Calculated properties

At the r²SCAN+rVV10 level, orthorhombic Cs₂GeP₂ (#72) shows a calculated density of 3.96 g/cm³, an energy above the convex hull of competing phases of -29 meV/atom and a crystal binding energy relative to isolated atoms of 3.08 eV/atom.